Computed values

Formula; Symmetry; Functional; Theoretical onset energy in excess of the band gap E_g [eV]; Threshold energy for direct absorption of 10 per micrometer [eV]; α at 589 nm (direct transitions only) [per μm]; Ideal PCE at 0.5 μm absorber thickness (direct transitions only) [%]
CuSnSbSe3; P21/m; r2SCAN+rVV10 shifted to the HSE06 gap; 0.16; 1.25; 76; 20.1
MnSb4Se7; Cm; r2SCAN+rVV10 shifted to the HSE06 gap; 0.05; 1.44; 39; 28.2